Computed values

Formula  Symmetry  System  Method  Result
schafarzikite-type MgSb<sub>2</sub>O<sub>4</sub>  -  -  DFT-HSE06  calculated band-gap energy 3.42 eV
ScMoC<sub>2</sub>  P6<sub>3</sub>/mmc, #194  -  isotropic Eliashberg theory in PBEsol  isotropic Migdal–Eliashberg critical temperature 40.7 K
D019 Fe3Sn  P63/mmc  -  DFT-r2SCAN  ΔH<sub>f</sub> 0.06 eV atom⁻¹
GaTeI  P3m1  -  a fit to the RPA's screening (on r2SCAN's bands)  inverse screening length 1.14 Å⁻¹
Na<sub>2</sub>AuAs  Cmcm, #63  -  r2SCAN, Reuss's bound at 300 K  B<sub>R</sub> (300 K, r2SCAN) 29 GPa
SrCu<sub>2</sub>O<sub>3</sub>  Cmmm, #65  -  vdW-DF-cx  ΔH<sub>f</sub> -1.42 eV atom⁻¹
RbMg<sub>2</sub>InCl<sub>6</sub>  P2<sub>1</sub>/m, #11  -  HSE06+D3  ΔH<sub>f</sub> -1.92 eV atom⁻¹
Li<sub>4</sub>MgSeS<sub>2</sub>  R3m, #160  temperature: 300, bands: hse06, carriers: holes, doping: 19  strained cells' stresses (r2SCAN)  longitudinal elastic modulus (AMSET input) 93 GPa